r2SCAN+U predicts that FeCu2Ba2F12 [P-1, #2] has an incompressibility of 65 GPa.